Simulation summary

## Sn16OTe15 (Im-3m), compare: mixture
RPBE against the same mixture relaxed again results
energy in RPBE above the mixture of its competing phases: 70 meV per atom

## orthorhombic Mg₄CuO₅ (Pnnm, #58), compare: mixture
RPBE against the same mixture relaxed again results
energy in RPBE above the mixture of its competing phases: 42 meV per atom

## α-ThSi2-type lanthanum disilicide, compare: mixture
RPBE against the same mixture relaxed again results
energy in RPBE above the mixture of its competing phases: -12 meV per atom

## orthorhombic WMn₃N₄ (Pmn2₁, #31), compare: mixture
RPBE against the same mixture relaxed again results
energy in RPBE above the mixture of its competing phases: -47 meV per atom

## TaFe3 (P63/mmc), compare: mixture
RPBE against the same mixture relaxed again results
energy in RPBE above the mixture of its competing phases: 164 meV per atom

## orthorhombic Re₃CrN₂ (Amm2, #38), compare: mixture
RPBE against the same mixture relaxed again results
energy in RPBE above the mixture of its competing phases: 21 meV per atom

## Zr21Si6C6N22 (P-3m1), compare: mixture
RPBE against the same mixture relaxed again results
energy in RPBE above the mixture of its competing phases: 38 meV per atom